DFT results

TM gives K2HOCl in P21/m, #11 (remark: doubtful) a directional harmonic mean hole mass ⟨1/mh*⟩⁻¹ of 3.538 m_0.
HSE06 predicts that KSrBi in P63/mmc, #194 (remark: doubtful: the gap is so narrow that the bands may be inverted) has a directional harmonic mean hole mass ⟨1/mh*⟩⁻¹ of 0.064 m_0.